| crystal | case | theory | remark | result |
|---|---|---|---|---|
| pristine W(110) | HfCl4 adsorbed on a full inhibitor layer of 1,2-ethanedithiol (bound by ethanedithiol → C2H4* + 2 S* + H2; 2.0 per nm²), less one molecule per cell,, surface cell area 1.48 nm², p = 10 Pa | transition-state theory on r²SCAN+rVV10 | not checked against measurements; with estimated vibrations | lg θ_eq for molecular adsorption at 250 °C, with no reactions considered 0.0 |
| pristine Mo(110) | (diisopropylamino)silane adsorbed on a full inhibitor layer of aniline (bound by aniline → C6H6N* + ½ H2; 2.6 per nm²), surface cell area 1.54 nm², p = 10 Pa | transition-state theory on optB88-vdW//r²SCAN+rVV10 | not checked against measurements; with estimated vibrations | lg θ_eq for molecular adsorption at 250 °C, with no reactions considered -7.5 |
| hydroxylated m-ZrO2(-111) surface (4.5 bridging OH/nm²) | (dimethylamino)trimethylsilane adsorbed, surface cell area 1.33 nm², p = 10 Pa | transition-state theory on r²SCAN+rVV10 | not checked against measurements; includes a rearrangement of the surface | lg θ_eq for molecular adsorption at 250 °C, with no reactions considered -5.1 |
| pristine Pt(111) | (dimethylamino)trimethylsilane adsorbed, surface cell area 1.07 nm², p = 10 Pa | transition-state theory on r²SCAN+rVV10 | its electronic state is in doubt | lg θ_eq for molecular adsorption at 250 °C, with no reactions considered -0.3 |
| pristine Ru(0001) | MoCl5 adsorbed on a full inhibitor layer of bis(dimethylamino)dimethylsilane (bound by SiMe2(NMe2)2 → SiC6H17N2* + ½ H2; 1.9 per nm²), surface cell area 1.57 nm², p = 10 Pa | transition-state theory on rev-vdW-DF2//r²SCAN+rVV10 | not checked against measurements; the adsorbed precursor is ionized, so this holds only at about one per cell; with estimated vibrations | lg θ_eq for molecular adsorption at 400 °C, with no reactions considered -0.4 |
| TiN(100) (clean surface) | MoCl5 adsorbed on a full inhibitor layer of acetylacetone (enol) (bound by Hacac → C5H7O2* + ½ H2; 3.4 per nm²), less one molecule per cell,, surface cell area 1.78 nm², p = 10 Pa | transition-state theory on r²SCAN+rVV10 | not checked against measurements; with estimated vibrations | lg θ_eq for molecular adsorption at 400 °C, with no reactions considered 0.0 |
| methylated amorphous SiO2 (a model of SiOCH), with 2.8 Si-CH3 and 1.4 OH per nm² | (ethylcyclopentadienyl)(pyrrolyl)ruthenium adsorbed, 1.45 nm² cell, gas at 10 Pa | transition-state theory on ωB97M-V//r²SCAN+rVV10 | not checked against measurements; one patch of a glass that a learned potential made; the slab may have a lower form | lg θ_eq for molecular adsorption at 250 °C, with no reactions considered -4.8 |
| amorphous Si3N4 with 4.3 NH2 and 4.3 NH per nm² | RuO4 adsorbed on a full inhibitor layer of benzenethiol (bound by PhSH + NH2* → C6H5S* + NH3; 3.4 per nm²), 1.16 nm² cell, gas at 10 Pa | transition-state theory on r²SCAN+rVV10 | not checked against measurements; one patch of a glass that a learned potential made; the slab has a lower form; with estimated vibrations | lg θ_eq for molecular adsorption at 250 °C, with no reactions considered -8.6 |
| amorphous Al2O3 with 7.2×10¹⁴ OH/cm² | methoxo(methyl)bis(methylcyclopentadienyl)hafnium adsorbed, surface cell area 2.22 nm², p = 10 Pa | transition-state theory on r²SCAN+rVV10 | not checked against measurements; includes a rearrangement of the surface; one patch of a glass that a learned potential made; the slab has a lower form | lg θ_eq for molecular adsorption at 250 °C, with no reactions considered -6.0 |
| amorphous Ta2O5 with 4.7×10¹⁴ OH/cm² | tricarbonyl(trimethylenemethane)ruthenium adsorbed on a full inhibitor layer of acetylacetone (enol) (bound by Hacac + OH* → C5H7O2* + H2O; 3.1 per nm²), less one molecule per cell,, surface cell area 1.27 nm², p = 10 Pa | transition-state theory on ωB97M-V//r²SCAN+rVV10 | not checked against measurements; one patch of a glass that a learned potential made; the slab has a lower form; with estimated vibrations | lg θ_eq for molecular adsorption at 250 °C, with no reactions considered -6.0 |
| amorphous MoO3 with 4.1 OH per nm² (a model of molybdenum's native oxide) | MoCl5 adsorbed on a full inhibitor layer of aniline (bound by aniline + OH* → C6H6N* + H2O; 2.7 per nm²), less one molecule per cell,, 1.46 nm² cell, gas at 10 Pa | transition-state theory on r²SCAN+rVV10 | not checked against measurements; one patch of a glass that a learned potential made; with estimated vibrations | lg θ_eq for molecular adsorption at 400 °C, with no reactions considered -0.5 |
| amorphous HfO2 with 6.7×10¹⁴ OH/cm² | HfCl4 adsorbed on a full inhibitor layer of benzenethiol (bound by PhSH + OH* → C6H5S* + H2O; 4.2 per nm²), surface cell area 1.19 nm², p = 10 Pa | transition-state theory on optB88-vdW//r²SCAN+rVV10 | not checked against measurements; one patch of a glass that a learned potential made; with estimated vibrations | lg θ_eq for molecular adsorption at 250 °C, with no reactions considered -9.6 |